compound	symmetry	system	functional	remark	result
gaseous SiCpH2	-	name: (cyclopentadienyl)dihydridosilicon	ωB97M-V without VV10//ωB97X-D3(BJ)	not checked against measurements	static isotropic electronic polarizability α_iso 13.5 Å^3
amorphous InGaZnO4	-	Ga atom (bonded to 6 O; to 5 O without the defect; 3.42 Å from the defect) at interstitial H (charge -1; as a hydroxyl; nearest metals Ga at 2.3 Å, In at 2.4 Å, Ga at 2.4 Å, Ga at 2.6 Å and In at 3.0 Å)	r2SCAN	such values missed their lab check; a learned potential made the glass; metals trap two of the electrons, and in HSE06 such forms are almost never as stable as charge +1; includes a lasting rearrangement of the glass	⁷¹Ga quadrupolar coupling constant C_Q -18.7 MHz; quadrupole asymmetry parameter η 0.12
Cl-terminated Si(001)-(2×1) stepped surface whose SB step edges are rebonded	-	reaction GeH2(g) + Cl* → GeH2Cl* (insertion in a surface bond) at a surface Si atom that is rebonded to a step, 4.73 nm² cell	RPBE//r2SCAN+rVV10	not checked against measurements	adsorption energy of the reactant before it reacts (negative values mean binding) -0.48 eV; E_rxn (product vs. separated reactants) -1.33 eV
Cu	Fm-3m	P trapped at a vacancy, P next to 12 Cu, including the vacancy's formation, P taken from PH3 with release of H2	PBEsol on rescaled r2SCAN geometries	not checked against measurements	energy of solution ΔE_sol (ZPE not included) -0.10 eV; solution energy E_sol with r²SCAN ZPE -0.30 eV
CH3O adlayer on Al-terminated Al3Ti(110)	-	1.4 nm² cell	RPBE//rev-vdW-DF2	not checked against measurements; the surface itself rearranges; at best metastable in rev-vdW-DF2; may be far too high, as forms that rebuild the surface were set aside	integral formation energy per adsorbate at 13.6 nm⁻² coverage, vs. CH4(g), H2O(g) and H2(g) 1.44 eV
monoclinic HfO2	P21/c	vacancy of O next to interstitial H, charge -1, at a 4-fold site of O, C1 symmetry, local vibrational mode: the 2nd highest of 3	HSE06 at r2SCAN's lattice	-	harmonic vibrational frequency 1155 1/cm
AlAu	P21/m	interstitial N atom, cell with β = 92°	RPBE	not checked against measurements	E_f − E_f,min for N sites, Au-rich limit bounded by zero native defect formation energy 0.66 eV; E_f − E_f,min for N sites, Al-rich limit bounded by zero native defect formation energy 1.52 eV; relative formation energy of N (most stable site = 0) at chemical potentials midway between the two limits 1.09 eV
wurtzite AlN with Lu on 16.7% of the cation sites	-	(0001) film at -3% biaxial strain, one quasi-random Al40Lu8N48 cell, uniform polarization reversal through the layered hexagonal structure	r2SCAN	not checked against measurements	activation barrier for ferroelectric switching 612.8 meV per formula unit; relative energy of the reversed state (initial state = 0, dopants not redistributed) 4.5 meV per formula unit; spontaneous polarization Ps (half the switched charge along c) 137.4 μC cm⁻²
amorphous SiO2 with 4.1 OH per nm²	-	reaction C4H7O2* + H* → nPrCOOH at a full inhibitor layer of butanoic acid (bound by nPrCOOH + OH* → C4H7O2* + H2O; 3.4 per nm²), 1.45 nm² cell	HSE06-D3(BJ)//r2SCAN+rVV10	r2SCAN+rVV10 missed its lab check on layers' densities and losses; one patch of a glass that a learned potential made; the slab has a lower form	E_rxn, separated final state 1.60 eV
Σ59 (7-13)[11-2] symmetric tilt grain boundary in bcc W	-	-	r2SCAN	this method missed its lab check	grain-boundary energy, γGB 3.042 J/m²; grain boundary excess volume per unit area 0.36 Å
dissociative attachment of a free electron to Ga(O)H (gas phase, products GaO⁻ and H)	-	-	CCSD(T)//ωB97X-D3(BJ)	not checked against measurements	minimum energy thermochemically required for the reaction at 0 K 0.44 eV
perovskite SrTiO3:La,Al (1 La_Sr + 1 Al_Ti per 4 f.u.)	-	lowest arrangement found, (001) film at 0% biaxial strain, space group P1, pseudocubic axes a ≤ b	PBEsol on r2SCAN+rVV10 geometries	not checked against measurements; for one orientation of the dopants	avg. Ti Born effective charge (BEC, aa component) 6.34 e; bb component of the Born effective charge tensor averaged over Ti sites 6.60 e; site-averaged BEC of Ti along c 6.48 e; avg. Al Born effective charge (BEC, aa component) 3.92 e; bb component of the Born effective charge tensor averaged over Al sites 3.85 e; site-averaged BEC of Al along c 3.99 e
a-Si3N4 with 4.3 NH2/nm² and 4.3 NH/nm²	-	reaction N-H* + MoO2Cl2 → N-MoO2Cl* + HCl at a full inhibitor layer of butanoic acid (bound by nPrCOOH + NH2* → C4H7O2* + NH3; 4.3 per nm²), less one molecule per cell,, 1.16 nm² cell, gas at 10 Pa	transition-state theory on ωB97M-V//r2SCAN+rVV10	not checked against measurements; its edge-sharing tetrahedra may be unusually reactive; one patch of a glass that a learned potential made; the slab has a lower form; with estimated vibrations	log10 of the site-normalized net reaction rate in s⁻¹ at 250 °C, with competing channels neglected -6.4; log10 of the site-normalized net reaction rate in s⁻¹ at 400 °C, with competing channels neglected -5.1; log10 of the site-normalized net reaction rate in s⁻¹ at 550 °C, with competing channels neglected -4.3
solid Ga2(C6H12NO)2(Me)4 (C6H12NO has SMILES CC([O-])=NC(C)(C)C)	-	molecular crystal, space group P-1, hypothetical packing copied from the Al analogue	rev-vdW-DF2	-	average Ga–N bond length 2.121 Å; average Ga–O bond length 2.254 Å; average Ga–C bond length 1.968 Å; intermolecular d_min(C···H) 2.78 Å; shortest intermolecular H···H distance 2.22 Å; shortest intermolecular C···C distance 3.60 Å
CHC(ads) on Mo(110)	-	-	optB88-vdW//rev-vdW-DF2	the same calculation in rev-vdW-DF2 missed its lab check	formation energy referenced to gas-phase CH4 and H2 1.11 eV
the reaction CH2CNC* + O* → CHCNC* + OH* on Ru(10-15)	-	-	harmonic transition-state theory on rev-vdW-DF2	this method missed its lab check on barriers	log10 k_fwd (s⁻¹ per site, unit coverages) at 200 °C -6.7; log10 k_fwd (s⁻¹ per site, unit coverages) at 300 °C -3.2; log10 k_fwd (s⁻¹ per site, unit coverages) at 400 °C -0.7; log10 of the backward rate constant in site⁻¹ s⁻¹ at 300 °C and unit coverages -0.9